{"formula": "KGaSiS₄", "sg": "No. 82", "xc": "vdW-DF-cx", "mean electron mass [m_e]": 1.62}
{"formula": "Sn₂PbCdTe₄", "sg": "No. 65", "xc": "r2SCAN", "computed band gap [eV]": 0.00}